Simulation summary

Formula	Symmetry	Method	Remark	CBM effective mass [m_e]
ZnCd4S4Te	I-4m2	r²SCAN	-	0.14
SiGe3S4Se4	Imm2	HSE06+D3(BJ)	-	0.30
CsSiH3	P21/m	GGA-PBEsol	-	0.87
TaNbV2O10	Amm2	GGA-PBEsol	doubtful	1.03
Zn4MgSe2Te3	R3m	HISS	-	0.16
Zr2BiNaO6	R3	GGA-PBEsol	-	0.66
Bi2Sr3O8	R-3m	HISS+SOC	-	0.40
Pb2ZnO2Cl2	C2/m	LDA+U	-	0.43
InScK2O4	P2/m	r2SCAN+D3(BJ)	-	0.39
BiSbS2F2	Pmn2_1	HSE06+D3(BJ)	-	0.48
Bi4CaSrO8	Cm	EV93	-	0.47
MgZn2P2	P-3m1	r²SCAN	-	0.23
Ca2AsCl	P4/mmm	MS0	-	0.28
SiBiSe3	R-3	r2SCAN+D3(BJ)	-	0.19
Fe2SrO6	P-31m	mBJ	not the ground state; doubtful	2.68
CsNaCdS2	I-4m2	r²SCAN	-	0.28